SrY2S3 (P-3m1, No. 164), started as P-3m1 (form 2) | rSCAN (remark: doubtful: it includes the strain energy of another functional's geometry) | energy relative to the P-3m1 (form 1) phase: -5.210 meV atom⁻¹